* Ta(HCl)(NH) adsorbed on N-terminated ε-TaN(10-11): rev-vdW-DF2 (remark: some starts fell apart, so it may be short-lived) internal N-H bond length of the adsorbate 1.02 Å